Calculated properties

compound	symmetry	functional	result
La<sub>2</sub>YbS<sub>4</sub>	I-42d	r2SCAN with spin–orbit coupling	SOC-induced valence-band spin splitting 0.00 meV; conduction-band spin splitting Δ<sub>c</sub> 0.00 meV
K2Ni3S4	Fddd	r2SCAN with spin–orbit coupling	SOC-induced valence-band spin splitting 0.00 meV; coefficient α of the SOC-induced valence-band spin splitting 0.00 eV Å; conduction-band spin splitting Δ<sub>c</sub> 0.00 meV; linear spin-splitting coefficient of the conduction band 0.00 eV Å
TaO<sub>2</sub>Br	Cmcm	r2SCAN with spin–orbit coupling	SOC-induced valence-band spin splitting 0.00 meV; coefficient α of the SOC-induced valence-band spin splitting 0.00 eV Å; conduction-band spin splitting Δ<sub>c</sub> 0.00 meV; linear spin-splitting coefficient of the conduction band 0.00 eV Å
ordered PbBr<sub>1.5</sub>Cl<sub>0.5</sub>	C2/m	r2SCAN with spin–orbit coupling	SOC-induced valence-band spin splitting 0.00 meV; coefficient α of the SOC-induced valence-band spin splitting 0.00 eV Å; conduction-band spin splitting Δ<sub>c</sub> 0.00 meV; linear spin-splitting coefficient of the conduction band 0.00 eV Å
C<sub>12</sub>H<sub>14</sub>N<sub>2</sub>O<sub>2</sub>	P-1	r2SCAN with spin–orbit coupling	SOC-induced valence-band spin splitting 0.00 meV; coefficient α of the SOC-induced valence-band spin splitting 0.00 eV Å; conduction-band spin splitting Δ<sub>c</sub> 0.00 meV; linear spin-splitting coefficient of the conduction band 0.00 eV Å
RbSi<sub>3</sub>BO<sub>8</sub>	C2	r2SCAN with spin–orbit coupling	SOC-induced valence-band spin splitting 0.00 meV; conduction-band spin splitting Δ<sub>c</sub> 0.00 meV
CdSn<sub>2</sub>O<sub>2</sub>BrCl	Cm	r2SCAN with spin–orbit coupling	SOC-induced valence-band spin splitting 10 meV; conduction-band spin splitting Δ<sub>c</sub> 2 meV
BaAl2Ge2O8	P21/c	r2SCAN with spin–orbit coupling	SOC-induced valence-band spin splitting 0.00 meV; coefficient α of the SOC-induced valence-band spin splitting 0.00 eV Å; conduction-band spin splitting Δ<sub>c</sub> 0.00 meV; linear spin-splitting coefficient of the conduction band 0.00 eV Å
C24H20BCs	I-42m	r2SCAN with spin–orbit coupling	SOC-induced valence-band spin splitting 0.00 meV; conduction-band spin splitting Δ<sub>c</sub> 0.00 meV
Cs<sub>2</sub>MgGeTe<sub>4</sub>	I-42m	r2SCAN with spin–orbit coupling	SOC-induced valence-band spin splitting 0.00 meV; conduction-band spin splitting Δ<sub>c</sub> 0.00 meV; linear spin-splitting coefficient of the conduction band 0.07 eV Å
Rb<sub>2</sub>LiAuH<sub>4</sub>	Fddd	r2SCAN with spin–orbit coupling	SOC-induced valence-band spin splitting 0.00 meV; coefficient α of the SOC-induced valence-band spin splitting 0.00 eV Å; conduction-band spin splitting Δ<sub>c</sub> 0.00 meV; linear spin-splitting coefficient of the conduction band 0.00 eV Å
C<sub>9</sub>H<sub>21</sub>AuBr<sub>5</sub>P	Cc	r2SCAN with spin–orbit coupling	SOC-induced valence-band spin splitting 6 meV; coefficient α of the SOC-induced valence-band spin splitting 0.08 eV Å; conduction-band spin splitting Δ<sub>c</sub> 1 meV
NaH<sub>2</sub>AsO<sub>4</sub>·H<sub>2</sub>O	P2<sub>1</sub>/m	r2SCAN with spin–orbit coupling	SOC-induced valence-band spin splitting 0.00 meV; coefficient α of the SOC-induced valence-band spin splitting 0.00 eV Å; conduction-band spin splitting Δ<sub>c</sub> 0.00 meV; linear spin-splitting coefficient of the conduction band 0.00 eV Å
FeSeS	P2<sub>1</sub>3	r2SCAN with spin–orbit coupling	SOC-induced valence-band spin splitting 15 meV; coefficient α of the SOC-induced valence-band spin splitting 0.19 eV Å; conduction-band spin splitting Δ<sub>c</sub> 0.00 meV
BaCuInS3	Cmcm	r2SCAN with spin–orbit coupling	SOC-induced valence-band spin splitting 0.00 meV; coefficient α of the SOC-induced valence-band spin splitting 0.00 eV Å; conduction-band spin splitting Δ<sub>c</sub> 0.00 meV; linear spin-splitting coefficient of the conduction band 0.00 eV Å
KLiPdF<sub>6</sub>	P312	r2SCAN with spin–orbit coupling	SOC-induced valence-band spin splitting 65 meV; conduction-band spin splitting Δ<sub>c</sub> 6 meV
InTeSe	P2<sub>1</sub>/c	r2SCAN with spin–orbit coupling	SOC-induced valence-band spin splitting 0.00 meV; coefficient α of the SOC-induced valence-band spin splitting 0.00 eV Å; conduction-band spin splitting Δ<sub>c</sub> 0.00 meV; linear spin-splitting coefficient of the conduction band 0.00 eV Å
C<sub>40</sub>H<sub>34</sub>N<sub>4</sub>	P-1	r2SCAN with spin–orbit coupling	SOC-induced valence-band spin splitting 0.00 meV; coefficient α of the SOC-induced valence-band spin splitting 0.00 eV Å; conduction-band spin splitting Δ<sub>c</sub> 0.00 meV; linear spin-splitting coefficient of the conduction band 0.00 eV Å
AlNSeBr<sub>3</sub>	P2<sub>1</sub>/c	r2SCAN with spin–orbit coupling	SOC-induced valence-band spin splitting 0.00 meV; coefficient α of the SOC-induced valence-band spin splitting 0.00 eV Å; conduction-band spin splitting Δ<sub>c</sub> 0.00 meV; linear spin-splitting coefficient of the conduction band 0.00 eV Å
NaSCN·2H<sub>2</sub>O	C2/c	r2SCAN with spin–orbit coupling	SOC-induced valence-band spin splitting 0.00 meV; coefficient α of the SOC-induced valence-band spin splitting 0.00 eV Å; conduction-band spin splitting Δ<sub>c</sub> 0.00 meV; linear spin-splitting coefficient of the conduction band 0.00 eV Å
CsLaTeCl<sub>2</sub>	Cmcm	r2SCAN with spin–orbit coupling	SOC-induced valence-band spin splitting 0.00 meV; coefficient α of the SOC-induced valence-band spin splitting 0.00 eV Å; conduction-band spin splitting Δ<sub>c</sub> 0.00 meV; linear spin-splitting coefficient of the conduction band 0.00 eV Å
CdSnGe2Cl8	P-1	r2SCAN with spin–orbit coupling	SOC-induced valence-band spin splitting 0.00 meV; coefficient α of the SOC-induced valence-band spin splitting 0.00 eV Å; conduction-band spin splitting Δ<sub>c</sub> 0.00 meV; linear spin-splitting coefficient of the conduction band 0.00 eV Å
C<sub>6</sub>H<sub>8</sub>I<sub>4</sub>N<sub>4</sub>Pb	C2/c	r2SCAN with spin–orbit coupling	SOC-induced valence-band spin splitting 0.00 meV; coefficient α of the SOC-induced valence-band spin splitting 0.00 eV Å; conduction-band spin splitting Δ<sub>c</sub> 0.00 meV; linear spin-splitting coefficient of the conduction band 0.00 eV Å
ZrSe2S	P21/m	r2SCAN with spin–orbit coupling	SOC-induced valence-band spin splitting 0.00 meV; coefficient α of the SOC-induced valence-band spin splitting 0.00 eV Å; conduction-band spin splitting Δ<sub>c</sub> 0.00 meV; linear spin-splitting coefficient of the conduction band 0.00 eV Å
Ba<sub>4</sub>TiP<sub>4</sub>	P4<sub>2</sub>/nmc	r2SCAN with spin–orbit coupling	SOC-induced valence-band spin splitting 0.00 meV; coefficient α of the SOC-induced valence-band spin splitting 0.00 eV Å; conduction-band spin splitting Δ<sub>c</sub> 0.00 meV; linear spin-splitting coefficient of the conduction band 0.00 eV Å
Ba<sub>6</sub>As<sub>2</sub>PN	P2<sub>1</sub>/c	r2SCAN with spin–orbit coupling	SOC-induced valence-band spin splitting 0.00 meV; coefficient α of the SOC-induced valence-band spin splitting 0.00 eV Å; conduction-band spin splitting Δ<sub>c</sub> 0.00 meV; linear spin-splitting coefficient of the conduction band 0.00 eV Å
CsRbCd<sub>2</sub>Sb<sub>2</sub>	P-3m1	r2SCAN with spin–orbit coupling	SOC-induced valence-band spin splitting 0.00 meV; coefficient α of the SOC-induced valence-band spin splitting 0.00 eV Å; conduction-band spin splitting Δ<sub>c</sub> 0.00 meV; linear spin-splitting coefficient of the conduction band 0.00 eV Å
YVS<sub>4</sub>	P-1	r2SCAN with spin–orbit coupling	SOC-induced valence-band spin splitting 0.00 meV; coefficient α of the SOC-induced valence-band spin splitting 0.00 eV Å; conduction-band spin splitting Δ<sub>c</sub> 0.00 meV; linear spin-splitting coefficient of the conduction band 0.00 eV Å
Ca2ZrF8	I-42m	r2SCAN with spin–orbit coupling	SOC-induced valence-band spin splitting 0.00 meV; conduction-band spin splitting Δ<sub>c</sub> 0.00 meV
Ca(OH)At	C2/m	r2SCAN with spin–orbit coupling	SOC-induced valence-band spin splitting 0.00 meV; coefficient α of the SOC-induced valence-band spin splitting 0.00 eV Å; conduction-band spin splitting Δ<sub>c</sub> 0.00 meV; linear spin-splitting coefficient of the conduction band 0.00 eV Å
CdSb<sub>2</sub>	Pna2<sub>1</sub>	r2SCAN with spin–orbit coupling	SOC-induced valence-band spin splitting 0.00 meV; conduction-band spin splitting Δ<sub>c</sub> 0.00 meV
BaGeP<sub>2</sub>	C2/c	r2SCAN with spin–orbit coupling	SOC-induced valence-band spin splitting 0.00 meV; coefficient α of the SOC-induced valence-band spin splitting 0.00 eV Å; conduction-band spin splitting Δ<sub>c</sub> 0.00 meV; linear spin-splitting coefficient of the conduction band 0.00 eV Å